P63mc ZnO containing 2.6×10²¹ cm⁻³ of Mo_Zn substitutional defects (6.25% of Zn sites), periodic array of neutral dopants, at the undoped r2SCAN lattice, site symmetry m, no spin-orbit coupling | HSE06 on r2SCAN geometries (remark: not checked against measurements; another form is close in energy, and other methods may prefer it) | calculated mean position of the second-lowest majority-spin Mo d level in the band gap above the VBM: 2.42 eV | calculated bottom of the second-lowest majority-spin Mo d level in the gap (above the valence band edge): 2.03 eV | calculated top of the second-lowest majority-spin Mo d level in the gap (above the valence band edge): 2.75 eV | fractional occupation of the second-lowest majority-channel Mo d level in the gap: 100 % | share on Mo of the second-lowest majority-spin Mo d level in the gap: 66 %